Simulation summary

AgPdRb2F6 (I4/mmm, no. 139), uniaxial strain ∥ [001]: -3% | GGA-PBEsol | density of states within about 0.2 eV of the Fermi level 0.372 states/eV per atom | energy relative to the unstrained cell 3.460 meV/atom